At the r2SCAN+rVV10 level, a disordered solid solution of ZnTe1−xSx (x = 0.244) in F-43m, No. 216 shows an enthalpy of mixing of 35.6 meV per atom, a regular solution parameter Ω of 0.385 eV per shared site, a density of 5.48 g/cm^3 and a departure of the cell volume from Vegard's law (positive if larger) of -0.2 %.
At the r2SCAN+rVV10 level, a disordered solid solution of HgxZn1−xTe (x = 0.743) in F-43m, No. 216 shows an enthalpy of mixing of 6.8 meV per atom, a regular solution parameter Ω of 0.071 eV per shared site, a density of 7.42 g/cm^3 and a departure of the cell volume from Vegard's law (positive if larger) of -0.3 %.
At the r²SCAN level, a disordered solid solution of AgxCu1−xAlO2 (x = 0.733) in R-3m, No. 166 shows an enthalpy of mixing of 10.8 meV per atom, a regular solution parameter Ω of 0.220 eV per shared site, a density of 6.01 g/cm^3 and a departure of the cell volume from Vegard's law (positive if larger) of 0.0 %.
According to r²SCAN, a random alloy of Be0.375Zn0.625SiN2 in Pna21 has an enthalpy of mixing of 41.3 meV per atom, a regular solution parameter Ω of 0.705 eV per shared site, a density of 4.35 g/cm^3 and a departure of the cell volume from Vegard's law (positive if larger) of 0.6 %.
At the r²SCAN level, a disordered solid solution of LaCuxPt1−xGe2 (x = 0.75) in Cmcm, No. 63 shows an enthalpy of mixing of 3.9 meV per atom, a regular solution parameter Ω of 0.084 eV per shared site, a density of 7.75 g/cm^3 and a departure of the cell volume from Vegard's law (positive if larger) of 0.0 %.
At the r2SCAN+rVV10 level, a random alloy of GaTe0.75Se0.25 in P63/mmc shows an enthalpy of mixing of 10.0 meV per atom, a regular solution parameter Ω of 0.107 eV per shared site, a density of 5.28 g/cm^3 and a departure of the cell volume from Vegard's law (positive if larger) of 0.7 %.
At the r²SCAN level, a disordered solid solution of Bi2O2Te0.5Se0.5 in I4/mmm, No. 139 (remark: The cell didn't keep the structure that is given, since the atoms of one kind of site moved 0.09 Å together, so its values are those of a distorted form) shows an enthalpy of mixing of 5.9 meV per atom, a regular solution parameter Ω of 0.119 eV per shared site, a density of 9.30 g/cm^3 and a departure of the cell volume from Vegard's law (positive if larger) of 1.5 %.
According to r²SCAN, a disordered solid solution of (CuxP1−x)2O (x = 0.95) in Pn-3m, No. 224 (remark: The cell didn't keep the structure that is given, since its atoms moved up to 1.1 Å from their sites, so its values are those of a distorted form) has an enthalpy of mixing of -1.0 meV per atom, a regular solution parameter Ω of -0.032 eV per shared site, a density of 6.04 g/cm^3 and a departure of the cell volume from Vegard's law (positive if larger) of 0.1 %.
According to r²SCAN, a random alloy of V0.5Cr0.5B2 in P6/mmm has an enthalpy of mixing of 9.5 meV per atom, a regular solution parameter Ω of 0.114 eV per shared site, a density of 5.18 g/cm^3 and a departure of the cell volume from Vegard's law (positive if larger) of 0.4 %.
At the r2SCAN+rVV10 level, a random alloy of HfS1.481Se0.519 in P-3m1 shows an enthalpy of mixing of 2.2 meV per atom, a regular solution parameter Ω of 0.017 eV per shared site, a density of 6.37 g/cm^3 and a departure of the cell volume from Vegard's law (positive if larger) of 0.5 %.
At the r2SCAN+U level, a random alloy of Ta2V0.75Ni0.25O6 in P42/mnm shows an enthalpy of mixing of 0.4 meV per atom, a regular solution parameter Ω of 0.021 eV per shared site, a density of 8.17 g/cm^3 and a departure of the cell volume from Vegard's law (positive if larger) of 0.0 %.
According to r²SCAN, a disordered solid solution of WxMo1−xB (x = 0.25) in I41/amd, No. 141 has an enthalpy of mixing of -4.8 meV per atom, a regular solution parameter Ω of -0.051 eV per shared site, a density of 10.38 g/cm^3 and a departure of the cell volume from Vegard's law (positive if larger) of 0.0 %.
At the r²SCAN level, a random alloy of MnAl0.5Mg0.5Ge in P4/nmm shows an enthalpy of mixing of 41.3 meV per atom, a regular solution parameter Ω of 0.495 eV per shared site, a net spin magnetic moment per atom of 0.00 μB per atom, a density of 5.10 g/cm^3 and a departure of the cell volume from Vegard's law (positive if larger) of 2.9 %.
At the r²SCAN level, a disordered solid solution of MgTixGe1−xO3 (x = 0.625) in R-3, No. 148 shows an enthalpy of mixing of 14.3 meV per atom, a regular solution parameter Ω of 0.305 eV per shared site, a density of 4.28 g/cm^3 and a departure of the cell volume from Vegard's law (positive if larger) of 0.1 %.
At the r²SCAN level, a disordered solid solution of Ir1−xRhx (x = 0.254) in Fm-3m, No. 225 shows an enthalpy of mixing of -17.9 meV per atom, a regular solution parameter Ω of -0.094 eV per shared site, a density of 20.01 g/cm^3 and a departure of the cell volume from Vegard's law (positive if larger) of -0.1 %.
According to r2SCAN+rVV10, a random alloy of Al0.633V0.367Sb in F-43m has an enthalpy of mixing of 11.8 meV per atom, a regular solution parameter Ω of 0.102 eV per shared site, a net spin magnetic moment per atom of 0.37 μB per atom, a density of 4.43 g/cm^3 and a departure of the cell volume from Vegard's law (positive if larger) of 0.8 %.